Simulation summary

formula & symmetry & functional & remark & E_form [eV/atom] \\
\hline
AgNi2Sn4 & R-3m & MS1 & doubtful: it includes the strain energy of another functional's geometry & -0.22 \\